TaNbInC in P-3m1
functional: r²SCAN
shear modulus: 107 GPa
Young's modulus: 268 GPa
Poisson ratio: 0.25
density: 10.6 g/cm³
hydrostatic bulk modulus: 178 GPa
universal anisotropy index: 0.11

HfB<sub>12</sub> in Fm-3m
functional: r²SCAN
shear modulus: 212 GPa
Young's modulus: 493 GPa
Poisson ratio: 0.16
density: 5.11 g/cm³
hydrostatic bulk modulus: 242 GPa
universal anisotropy index: 0.39